{"compound": "Hg₅ZnSe₂Te₄", "space_group": "P3m1", "method": "Stillinger-Weber (force field)", "K0 [GPa]": 47}